Computed values

[HSE06 hybrid DFT] CsAgCd3S4 in R3m, #160: calculated smallest valence-to-conduction band separation at the same k-point = 0.86 eV